DFT results

When a (1 0 2)-oriented tetragonal Ga₂FeMn surface (space group #123) is calculated with r2SCAN meta-GGA, the E_surf is 1.16 J m⁻². When rhombohedral Al₃MnY₂ (space group #166) is calculated with DFT (PBEsol), the compression modulus is 81 GPa. We ran r2SCAN meta-GGA on the (001) surface of CaAg9Al2 (space group I41/amd) and found that its E_surf is 0.98 J m⁻². We ran BEEF-vdW on SrZr(BO3)2 (space group R-3) (compare: mixture) and found that its DFT formation energy E_form (BEEF-vdW) is -2.971 eV/atom, its Bayesian error estimate for the energy of formation (BEEF-vdW) is 0.268 eV/atom, its ensemble spread of the energy of decomposition into competing phases is 32 meV atom⁻¹ and its fraction of ensemble samples in which its formation from the competing phases is energetically favourable is 92 %. We ran HSE06 hybrid DFT on Ca2AlCrO5 (space group Ima2) and found that its calculated energy gap is 4.01 eV. We ran r2SCAN meta-GGA on orthorhombic VNb₂GaO₈ (space group #18) and found that its density is 5.63 g/cm³, its energy relative to competing phases is 27 meV atom⁻¹ and its atomization energy per atom is 6.26 eV/atom. We ran r2SCAN meta-GGA on a (21-31)-oriented rhombohedral Pt₃Li₄Si surface (space group #155) and found that its E_surf is 1.17 J m⁻². When MgB4 (space group Pnma) is calculated with DFT (PBEsol), the calculated energy gap is 0.34 eV.